[RPBE] Al₆N₅P in P3m1: density of states N(E) averaged over approximately EF ± 0.4 eV = 0.069 states/eV per atom